## Pt2Cu3 (space group R-3m), -1% biaxial strain in the (11-20) plane
PBE results
remark: doubtful
strain along the (11$\bar{2}$0) plane normal: 0.828 %

## Al$_3$BN$_4$ (space group Cmc2$_1$, #36)
PBE+D3(BJ) results
calculated lowest direct bandgap: 3.895 eV

## SbGaN$_2$ (space group P3m1, #156)
GW (G0W0@PBE) results
calculated E$_g$: 0.5 eV

## HfO$_2$ (space group P$\bar{3}$m1, #164)
r2SCAN+rVV10 results
lowest zone-center optical phonon frequency (negative if imaginary): 283.4 cm⁻¹

## Zn$_5$STe$_4$ (space group R3m, #160)
SevenNet-l3i5 (machine-learned potential) results
volume: 28 Å³ per atom

## Pt$_2$GeSi (space group Pmma, #51), +1% equibiaxial strain in (001)
PBE results
calculated E$_g$: 0.0 eV

## half-Heusler TiNiSi
PBEsol results
remark: without LO-TO splitting
highest phonon wavenumber at q = 0 (without LO–TO splitting): 343 cm⁻¹

## Sr2TiSnO6 (space group Fm-3m)
PET-MAD-S 1.6+D3(BJ) (machine-learned potential) results
volume: 13 Å³ per atom